DFT results

- sphalerite-type ZnO with Y occupying 8.33% of the cation sublattice and compensating vacancies occupying 4.17% of it, σ = 0, single SQS configuration, Zn42Y4O48: r2SCAN+rVV10 (remark: not checked against measurements) unit-cell parameter a 4.543 Å